DFT results

the step MoF5* + SiH3* → MoF4* + SiH3F* on the Mo/Si-terminated (110) facet of tetragonal MoSi2 was studied in rev-vdW-DF2 (remark: a lower path, on which other bonds change too, may exist), where its transition-state Mo–F bond length for the bond being broken equals 2.07 Å, its length of the forming F-Si bond in the transition state equals 2.14 Å, its imaginary frequency of the transition state (magnitude, rigid slab) equals 133 1/cm, its total net Bader charge of the adsorbed species in the TS geometry equals -1.39 e and its zero-point energy contribution to the forward activation barrier equals 0.02 eV.
Within rev-vdW-DF2, the loss of one F atom from adsorbed MoF5 to the Mo(110) surface, leaving MoF4* and F*, at a silicon precoverage of 10.7 atoms per nm² (surface cell area 1.12 nm²) is found to have a transition-state Mo–F bond length for the bond being broken of 3.23 Å, an imaginary frequency of the transition state (magnitude, rigid slab) of 26 1/cm, a total net Bader charge of the adsorbed species in the TS geometry of -1.57 e and a zero-point energy contribution to the forward activation barrier of 0.00 eV.